When the (010) surface of Nb5TiC6 (space group C2/m) (14.1 Å film) is calculated with DFT (PBEsol), the work function φ is 3.84 eV.

When the (100) surface of La4CoTe2 (space group I4/mmm) (4.8 Å film) is calculated with HSE06 hybrid DFT, the work function φ is 2.81 eV.

When a (100) slab of Pt4Si (space group #129) (7.9 Å film) is calculated with DFT (PBEsol), the work function φ is 5.35 eV.

We ran DFT (PBEsol) on a (001) slab of AuYMg2 (space group #63) (12.0 Å film) and found that its work function φ is 3.27 eV.

When the (001) surface of ScNbB3 (space group Cmcm) (10.9 Å film) is calculated with r2SCAN meta-GGA, the work function φ is 3.79 eV.

We ran r2SCAN meta-GGA on a (010) slab of AlAg4Au (space group #65) (18.8 Å film) (remark: doubtful: the k-mesh, or the interpolation on it, may be too coarse) and found that its work function φ is 4.31 eV.

We ran DFT (PBEsol) on a (100) film of Pd2Au6Al (about 14 Å thick (on the ordered crystal's own axes), with Ag for the outermost Au) and found that its work function φ is 4.61 eV.

When a (0001) slab of NiRh4 (space group #166) (10.7 Å film) is calculated with WC, the work function φ is 5.16 eV.

When the (100) surface of BaNiSnGe2 (space group I4mm) (4.6 Å film) is calculated with DFT (PBEsol), the work function φ is 3.53 eV.

When a (110) slab of Ga2InSb3 (space group #20) (12.0 Å film) is calculated with HSE06 hybrid DFT, the work function φ is 4.23 eV.

When the (100) surface of LaCu2P2 (space group P4/nmm) (8.4 Å film) is calculated with r2SCAN meta-GGA, the work function φ is 3.94 eV.

When the (10-10) surface of Cr2Al (space group P-3m1) (7.0 Å film) is calculated with HSE06 hybrid DFT, the work function φ is 3.84 eV.

We ran r2SCAN meta-GGA on a (010)-oriented film of GaIn2Mg3 (about 14 Å thick ({110} on the underlying tetragonal axes), with Pb for the outermost Ga) and found that its work function φ is 3.80 eV.

We ran DFT (PBEsol) on the (010) surface of CoCrP2 (space group P21/m) (9.2 Å film) and found that its work function φ is 4.79 eV.

When a (100) slab of SnAlZn2Ba (space group #107) (4.6 Å film) is calculated with HSE06 hybrid DFT, the work function φ is 3.44 eV.

We ran HSEsol on a (100) slab of V5Ti (space group #65) (6.4 Å film) and found that its work function φ is 5.06 eV.

When a (100) slab of SnGa2Pt7 (space group #139) (8.1 Å film) is calculated with HSE06 hybrid DFT, the work function φ is 4.95 eV.

When a (010)-oriented film of AlCa2Si (about 11 Å thick (on the ordered crystal's own axes), with Zr for the outermost Ca) is calculated with DFT (PBEsol), the work function φ is 4.10 eV.

We ran GAM on an isolated sheet of Ti2HfSe6 (space group #162) (1 layer) and found that its work function φ is 5.12 eV.

We ran r2SCAN meta-GGA on a (110) slab of AlInScY (space group #216) (5.0 Å film) and found that its work function φ is 3.40 eV.

When a (110) slab of GaZn2Ti3 (space group #123) (7.9 Å film) is calculated with r²SCAN+SOC, the work function φ is 4.04 eV.

We ran MS0 on the (100) surface of Cd6SSe5 (space group Cmmm) (8.4 Å film) (remark: doubtful) and found that its work function φ is 5.16 eV.

We ran HSE06 hybrid DFT on a neutral In antisite on the Te site (site 3 of 5) in a sheet of InSb5Se4Te5 (30-atom cell) (remark: doubtful) and found that its work function φ is 4.01 eV.

We ran WC on substitutional S on the Br site in a sheet of LaBr2 (1 in 24) (remark: doubtful: the cells may differ in a second way, such as a distortion that only some of them made, so their differences needn't come from the stated change) and found that its work function φ is 4.01 eV.